Task: estimate the hybrid DFT (HSE06) result for fluorine incorporated in place of oxygen in the amorphous InGaZnO<sub>4</sub> network (O site originally coordinated by three Zn (1.92, 1.95, 2.22 Å) and one In (2.09 Å)) (remark: a learned potential made the glass; not checked against measurements; one site in one model).
Answer: Fermi level, counted upwards from the conduction band minimum, at which the ion takes two electrons and parts into a neutral O vacancy and a distant ion (charge +1) 0.43 eV

Task: estimate the DFT (r2SCAN) result for fluorine substituting for oxygen in amorphous indium gallium oxide with In:Ga = 3:1 (O site with Ga–O = 1.85 Å and In–O = 2.17, 2.31, 2.32 Å before defect formation) (remark: a learned potential made the glass; not checked against measurements; one site in one model).
Answer: Fermi level, counted upwards from the conduction band minimum, at which the ion takes two electrons and parts into a neutral O vacancy and a distant ion (charge +1) 1.05 eV